First-principles data

With PBE+D3(BJ), we obtain for a sheet of CuCl (P42/ncm) (1 layer) an E_vac − E_CBM of 3.24 eV.
With DFT (LDA), we obtain for Ca1 S3 Zr1(010) surface (Pnma) (7.4 Å film) an E_vac − E_CBM of 4.39 eV.